{"compound": "GdLaO3", "space_group": "P3m1", "method": "SevenNet-l3i5 (machine-learned potential)", "volume [Å3/atom]": 15.6}
{"compound": "ZrSnSe2S2", "space_group": "P2/m", "system": "2 + 2 superlattice", "method": "PBE+D3(BJ)", "volume [Å3/atom]": 23.8}
{"compound": "Ta2MoWN4", "space_group": "P-6m2", "system": "2/2 superlattice", "method": "PBEsol", "volume [Å3/atom]": 10.3}
{"compound": "GaAlSbAs", "space_group": "Pc", "system": "2/2 superlattice", "method": "PET-OMAD-S (machine-learned potential)", "volume [Å3/atom]": 25.7}
{"compound": "TiPdCdZn", "space_group": "Pmm2", "method": "PBEsol", "volume [Å3/atom]": 16.0}
{"compound": "CsTaSe3", "space_group": "P63mc", "method": "PET-OMat-S (machine-learned potential)", "volume [Å3/atom]": 33.0}
{"compound": "ZrMoGe2Si2", "space_group": "Amm2", "method": "PET-OMAD-S (machine-learned potential)", "volume [Å3/atom]": 15.4}
{"compound": "NbW", "space_group": "Pm-3m", "system": "1 + 1 superlattice", "method": "PBE", "volume [Å3/atom]": 17.0}
{"compound": "Ta4MoWCo2", "space_group": "P4/nmm", "system": "2/2 superlattice", "method": "EAM (force field)", "volume [Å3/atom]": 15.9}
{"compound": "SnSiGe2", "space_group": "P3m1", "method": "GFN1-xTB (tight binding)", "volume [Å3/atom]": 25.7}
{"compound": "HfZrSO", "space_group": "P-6m2", "system": "2/2 superlattice", "method": "optB88-vdW", "volume [Å3/atom]": 14.8}
{"compound": "YTaSi2", "space_group": "Pmc21", "method": "PBE", "volume [Å3/atom]": 17.9}
{"compound": "CeYCu4Si2Ge2", "space_group": "P4mm", "system": "1/1 superlattice", "method": "PBEsol", "volume [Å3/atom]": 16.1}
{"compound": "Sr2SeS", "space_group": "P4/nmm", "system": "2/2 superlattice", "method": "PET-MAD-S 1.6+D3(BJ) (machine-learned potential)", "volume [Å3/atom]": 28.7}
{"compound": "Sc2InN3", "space_group": "Immm", "method": "PBEsol", "volume [Å3/atom]": 11.7}
{"compound": "Nb6GaSb", "space_group": "Pm-3", "system": "1 + 1 superlattice", "method": "PW91", "volume [Å3/atom]": 18.0}